First-principles data

Calculations on NbS8Ta2V (Pmmm) (-3% biaxial strain in the (001) plane, other dimensions held) with DFT (PBEsol) yield a density of states within about 0.4 eV of the Fermi level of 0.554 states/eV per atom, a spin polarisation near the Fermi level of 2.57 %, a largest spin moment on one atom of 0.127 μB and a mean in-plane stress, positive in tension of -10.64 GPa. Calculations on PdS2 (Pbca) (-0.8% biaxial strain in the (001) plane) with PBE+D3(BJ) (remark: doubtful) yield a density of states within about 0.4 eV of the Fermi level of 0.167 states/eV per atom. With r2SCAN meta-GGA, we obtain for Co12TaTi3 (R-3m) (+2.4% biaxial strain in the (0001) plane) a density of states within about 0.4 eV of the Fermi level of 1.030 states/eV per atom. Calculations on CoRu (P3m1) with r2SCAN meta-GGA yield a density of states within about 0.4 eV of the Fermi level of 0.995 states/eV per atom, a spin polarisation near the Fermi level of -9.80 % and a largest spin moment on one atom of 1.921 μB. With SCAN, we obtain for AuBi2Cu5Sn4 (Cm) (-2.25% biaxial strain in the (001) plane) a density of states within about 0.4 eV of the Fermi level of 0.363 states/eV per atom. With revTPSS, we obtain for N3Nb2V (P-6m2) a density of states within about 0.4 eV of the Fermi level of 0.191 states/eV per atom. With DFT-LDA, we obtain for L10 CoPt (P4/mmm) (no spin) a density of states within about 0.4 eV of the Fermi level of 2.205 states/eV per atom. Calculations on Co2NiSi6 (C2/m) (C2/m order) with DFT (PBE) yield a density of states within about 0.4 eV of the Fermi level of 0.234 states/eV per atom.